perovskite cell of 4 SrTiO3 units with 1 of its strontium atoms replaced by barium, (001) film clamped to the lattice of SrMoO3, space group Pmm2; r²SCAN+rVV10 (remark: not checked against measurements; for one orientation of the dopants); total-energy difference (strained minus stress-free cell): 6.4 meV per formula unit; mean in-plane stress σ_∥ (tension positive): 1.9 GPa; applied biaxial strain (positive for tension): 0.94 %
anatase TiO2, (101) film at -1% biaxial strain, space group C2/m; DFT-LDA (remark: not checked against measurements); total-energy difference (strained minus stress-free cell): 6.1 meV per formula unit; mean in-plane stress σ_∥ (tension positive): -3.0 GPa